Computed values

1. triclinic Al3CuSe5 (space group P1, triclinic): r²SCAN Kurtz–Perry effective second-harmonic generation coefficient dKP 10.8 pm/V, maximum SHG coefficient d for parallel pump and harmonic polarizations 18.6 pm/V, Miller's rule coefficient Δ 0.081 pm/V
2. triclinic Zn2S2O7 (space group P-1, triclinic), at a temperature of 300 K: r²SCAN median phonon mean free path for heat conduction 21 nm, median speed of heat-carrying phonons 2.6 km s⁻¹, κ-weighted median phonon relaxation time 6.2 ps